Calculated properties

According to HSE06 on r²SCAN+rVV10 geometries, polar orthorhombic (Pca21) Hf0.5Zr0.5O2 (clamped to the polar phase's (111) plane at -1% biaxial strain, in its own lowest orientation, one quasi-random Hf16Zr16O64 cell) (remark: not checked against measurements) has a calculated E_g of 5.73 eV.

At the HSE06 on r²SCAN+rVV10 geometries level, charge-compensated Al/Y co-doped polar orthorhombic ZrO2 (Pca2_1) with Al on 3.12% and Y on 3.12% of cation sites and vacancies on 1.56% of O sites (zero stress, single Zr30AlYO63 SQS, homogeneous polarization switching via the tetragonal phase) shows a calculated E_g (at the transition state) of 5.45 eV.

According to r²SCAN+rVV10, Mg-substituted polar orthorhombic Hf0.5Zr0.5O2 with Mg on 6.25% of cation sites and 3.12% of the O sites vacant to compensate it ((001) film, -2% epitaxial strain, one Hf15Zr15Mg2O62 SQS supercell) (remark: not checked against measurements) has a calculated E_g (counting any defect levels) of 4.32 eV.

At the DFT (r2SCAN) level, tetragonal (P42/nmc) Hf0.5Zr0.5O2:Al with Al at a cation-site fraction of 6.25% and compensating V_O at an O-site fraction of 1.56% (Hf15Zr15Al2O63 SQS supercell, one configuration, matched to the polar phase's (001) plane at -2% biaxial strain, own lowest-energy orientation) (remark: not checked against measurements) shows a calculated E_g (counting any defect levels) of 4.61 eV.

According to HSE06 on r²SCAN+rVV10 geometries, tetragonal (P42/nmc) HfO2 with Sc on 6.25% of the cation sites and F on 3.12% of the anion sites (stress-free, one quasi-random Hf30Sc2O62F2 cell) (remark: not checked against measurements) has a calculated E_g (counting any defect levels) of 6.35 eV.

According to HSE06 on r²SCAN+rVV10 geometries, Gd-substituted polar orthorhombic ZrO2 with Gd on 6.25% of cation sites and 1.56% of the O sites vacant to compensate it (Zr30Gd2O63 SQS supercell, one configuration, matched to the polar phase's (111) plane at -1% biaxial strain, own lowest-energy orientation) (remark: not checked against measurements; 4f levels left out) has a calculated E_g (counting any defect levels) of 5.06 eV.

At the HSE06 on r²SCAN+rVV10 geometries level, polar orthorhombic (Pca21) HfO2 with Ba on 3.12% of the cation sites and compensating vacancies on 1.56% of the O sites (clamped to the polar phase's (111) plane at -1% biaxial strain, in its own lowest orientation, one quasi-random Hf31BaO63 cell) (remark: not checked against measurements) shows a calculated E_g (counting any defect levels) of 5.56 eV.

At the r²SCAN+rVV10 level, Mg-Zr co-doped h-BN-like AlN (25% Mg, 25% Zr of cation sites), constrained to be planar (fully relaxed, single Al24Mg12Zr12N48 SQS) (remark: the same calculation in HSE06 missed its lab check) shows a calculated E_g (counting any defect levels) of 1.32 eV.

According to HSE06 on r²SCAN+rVV10 geometries, perovskite SrHfO3 with 1 Mg for Hf and 2 Nb for Hf in 8 formula units (lowest arrangement found, stress-free, space group P-1) (remark: not checked against measurements) has a calculated E_g of 4.55 eV.

At the DFT (r2SCAN) level, polar Pca2₁ Hf0.5Zr0.5O2 with cation-site Al and anion-site F fractions of 12.5% and 6.25% respectively (fully relaxed, single Hf14Zr14Al4O60F4 SQS) (remark: not checked against measurements; a more distorted form of the stress-free polar phase is lower) shows a calculated E_g (counting any defect levels) of 4.56 eV.

According to hybrid DFT (HSE06), t-Hf0.5Zr0.5O2 (space group P42/nmc) co-doped with 3.12% Al and 3.12% Y on cation sites plus 1.56% compensating V_O per O site (fully relaxed, single Hf15Zr15AlYO63 SQS) (remark: not checked against measurements; the tetragonal cell is distorted, and is tetragonal only on average) has a calculated E_g (counting any defect levels) of 5.80 eV.

At the HSE06 on r²SCAN+rVV10 geometries level, TiO2:Ta,N (α-PbO2 structure, 1 Ta_Ti and 1 N_O per cell of 8 f.u.) (most stable configuration found, fully relaxed cell, P1 symmetry) (remark: not checked against measurements; the α-PbO2-type cell's phonons weren't tested) shows a calculated E_g of 3.54 eV.

According to HSE06 on r²SCAN+rVV10 geometries, vacancy-compensated Y-doped Hf0.5Zr0.5O2 in the antipolar Pbca structure, 6.25% Y on cation sites, 1.56% V_O on O sites (Hf15Zr15Y2O63 SQS supercell, one configuration, matched to the polar phase's (111) plane at -1% biaxial strain, own lowest-energy orientation) (remark: not checked against measurements) has a calculated E_g (counting any defect levels) of 4.99 eV.

At the HSE06 on r²SCAN+rVV10 geometries level, a bilayer of GaSe-type In2SSe (S-In-In-Se from the bottom) on InSe in AbbA BccB stacking (stacking sequence read from the bottom up, capital letters denote anions, lattice-matched by strain) (remark: not checked against measurements) shows a calculated E_g of 1.91 eV.

At the HSE06 on r²SCAN+rVV10 geometries level, wurtzite AlN with Ge on 18.8% of the cation sites and compensating vacancies on 6.25% of the cation sites (stress-free, one quasi-random Al36Ge9N48 cell) (remark: this method missed its lab check) shows a calculated E_g (counting any defect levels) of 3.82 eV.

According to HSE06 on r²SCAN+rVV10 geometries, Sc-doped polar orthorhombic (Pca2_1) ZrO2 with Sc on 6.25% of cation sites, compensating vacancies on 1.56% and uncompensated vacancies on 1.56% of the O sites (at zero stress, one Zr30Sc2O62 SQS realization, spatially uniform switching, roles of polar and spacer layers exchanged) has a calculated E_g (at the transition state) of 2.06 eV.